Calculated properties

Calculations on a self-trapped hole in Bi2(SeO3)3 [P21/c] with DFT-r2SCAN yield a polaron binding energy of 0.66 eV, a trap level above the valence band edge of 1.85 eV, an energy cost of the lattice distortion of 1.19 eV and an activation energy for hopping of 0.34 eV.
Calculations on a self-trapped electron polaron in Tb2Ti2O5S2 [I4/mmm, No. 139] with DFT-r2SCAN (remark: no self-trapped carrier was found) yield a polaron binding energy of 0.00 eV.
With DFT-r2SCAN, we obtain for a self-trapped hole polaron in β-Li3PO4 a polaron binding energy of 0.95 eV, a trap level above the valence band edge of 2.61 eV and an energy cost of the lattice distortion of 1.66 eV.
With DFT-r2SCAN, we obtain for a self-trapped hole polaron in TbErAg2Se4 [Cmm2, No. 35] (remark: no self-trapped carrier was found) a polaron binding energy of 0.00 eV.
With DFT-r2SCAN, we obtain for a self-trapped hole polaron in hexagonal perovskite Ba3MgSb2O9 a polaron binding energy of 0.45 eV, a trap level above the valence band edge of 1.52 eV and an energy cost of the lattice distortion of 1.07 eV.
With r2SCAN+rVV10, we obtain for a self-trapped hole polaron in Rb2K2OI2 [I4/mmm, No. 139] a polaron binding energy of 0.33 eV.
Calculations on a self-trapped electron polaron in BiInO3 [Pna2_1, No. 33] with DFT-r2SCAN yield a polaron binding energy of 0.51 eV, a depth of the level below the bottom of the conduction band of 1.84 eV and an energy cost of the lattice distortion of 1.33 eV.
With DFT-r2SCAN, we obtain for a self-trapped hole polaron in RbYO2 [R-3m, No. 166] a polaron binding energy of 0.51 eV, a trap level above the valence band edge of 1.40 eV and an energy cost of the lattice distortion of 0.89 eV.
With DFT-r2SCAN, we obtain for a self-trapped hole in GeSi2O6 [C2/c] a polaron binding energy of 0.71 eV, a trap level above the valence band edge of 2.15 eV, an energy cost of the lattice distortion of 1.44 eV and an activation energy for hopping of 0.25 eV.
Calculations on a self-trapped electron polaron in Ho2Si4CN6 [P2_1/c, No. 14] with DFT-r2SCAN yield a polaron binding energy of 0.11 eV, a depth of the level below the bottom of the conduction band of 0.81 eV and an energy cost of the lattice distortion of 0.70 eV.
With r2SCAN+rVV10, we obtain for a self-trapped electron polaron in orthorhombic SiP [Cmc2_1, No. 36] (remark: no self-trapped carrier was found) a polaron binding energy of 0.00 eV.
With DFT-r2SCAN, we obtain for a self-trapped electron polaron in B-Ta2O5 [C2/c, No. 15] (remark: no self-trapped carrier was found) a polaron binding energy of 0.00 eV.
Calculations on a self-trapped electron polaron in C6H3N2SBr [P-1, No. 2] with r2SCAN+rVV10 (remark: the carrier may be free) yield a polaron binding energy of 0.05 eV, a depth of the level below the bottom of the conduction band of 0.18 eV and an energy cost of the lattice distortion of 0.13 eV.
Calculations on a self-trapped hole polaron in Y6SeO12 [R-3, No. 148] with DFT-r2SCAN yield a polaron binding energy of 0.72 eV, a trap level above the valence band edge of 1.89 eV and an energy cost of the lattice distortion of 1.17 eV.
Calculations on a self-trapped hole polaron in Ti2Pd2AlSb [I-42d, No. 122] with DFT-r2SCAN (remark: no self-trapped carrier was found) yield a polaron binding energy of 0.00 eV.
Calculations on a self-trapped hole polaron in β-SiB3 with DFT-r2SCAN (remark: no self-trapped carrier was found) yield a polaron binding energy of 0.00 eV.